a mean-field microkinetic model on RPBE//rev-vdW-DF2 (worse than guessing on published processes) run on thermal atomic layer deposition of Cu on Cu(111) using [CuCl]3 and SiH4, doses: 10 Pa for 2 s then 100 Pa for 10 s, with 5 s purges (remark: this model missed its lab check; growth may be false or begin too cold, as the functionals may put it too far downhill; some by-products' volatility is assumed; self-limited growth; growth that counts as self-limited may still rise with the dose) finished: net per-cycle Cu growth at 400 °C = 29 atoms/nm²